First-principles data

At the r2SCAN+rVV10 level, RuIr₃Ni₂Si₃ [P3m1, no. 156] shows a DOS within ~0.2 eV of E_F of 0.646 states/eV per atom.